Computed values

formula & symmetry & system & method & remark & result \\
\hline
orthorhombic NbMo$_{2}$Al & Ama2 & - & DFT-r2SCAN & doubtful & DOS near E$_{F}$ (about ±0.4 eV) 0.590 states/eV per atom \\
HfTi7Si8 & Pm & Al substituting for Si (site 8 of 8), 12.5% Al & DFT-PBE & - & DOS near E$_{F}$ (about ±0.4 eV) 0.436 states/eV per atom \\
tetragonal MoCrAl & I4mm & neutral $\mathrm{Va_{Mo}}$, 27-atom cell & DFT-r2SCAN & - & DOS near E$_{F}$ (about ±0.4 eV) 0.567 states/eV per atom; near-E$_{F}$ spin polarization 17.23 %; net magnetic moment of the simulation cell (spin only) 10.53 μ_B; max. atomic spin moment m$_{s}$ 2.066 μ_B \\
cubic Co$_{3}$NiFe$_{8}$ & Pm$\bar{3}$m & neutral $\mathrm{Fe_{Co}}$, 24-atom cell & DFT-r2SCAN & - & DOS near E$_{F}$ (about ±0.4 eV) 0.585 states/eV per atom; near-E$_{F}$ spin polarization -49.39 %; net magnetic moment of the simulation cell (spin only) 57.99 μ_B; max. atomic spin moment m$_{s}$ 2.986 μ_B \\
monoclinic MgInAl$_{10}$ & C2/m & - & DFT-PBE & - & DOS near E$_{F}$ (about ±0.4 eV) 0.379 states/eV per atom; InAl$_{5}$–MgAl$_{5}$ mixing energy (P2/m endmembers as reference) -8.170 meV/atom \\
hexagonal FeNbS$_{4}$ & P$\bar{6}$m2 & - & vdW-DF-cx & - & DOS near E$_{F}$ (about ±0.4 eV) 0.637 states/eV per atom; near-E$_{F}$ spin polarization -13.79 %; max. atomic spin moment m$_{s}$ 1.629 μ_B \\
D023 ZrAl$_{3}$ & - & $\mathrm{W_{Zr}}$, 12.5% W & DFT-PBEsol & - & DOS near E$_{F}$ (about ±0.4 eV) 0.305 states/eV per atom \\
NiAs-type PtBi & - & neutral $\mathrm{Va_{Pt}}$, 48-atom cell & DFT-r2SCAN & doubtful & DOS near E$_{F}$ (about ±0.4 eV) 0.540 states/eV per atom \\
monoclinic NbMoPt$_{4}$Si$_{6}$ & Pm & $\mathrm{Pd_{Pt}}$ (site 3 of 4), 1 in 8 & DFT-PBEsol & - & DOS near E$_{F}$ (about ±0.4 eV) 0.229 states/eV per atom \\
orthorhombic CuIrAl & Pmmm & neutral $\mathrm{Va_{Al}}$, 24-atom cell & DFT-PBE & - & DOS near E$_{F}$ (about ±0.4 eV) 0.417 states/eV per atom \\
trigonal NbWS$_{2}$Se$_{2}$ & P3m1 & $\mathrm{Sb_{Se}}$ (next to 3 Nb), 1 in 8 & DFT (LDA) & - & DOS near E$_{F}$ (about ±0.4 eV) 0.345 states/eV per atom \\
orthorhombic NbWAl$_{6}$ & Cmmm & - & DFT-PBEsol & - & DOS near E$_{F}$ (about ±0.4 eV) 0.345 states/eV per atom \\